compound & symmetry & theory & heat of formation [eV/atom] \\
\hline
CsTlRe2O8 & P-3m1 & r2SCAN+rVV10 & -1.79 \\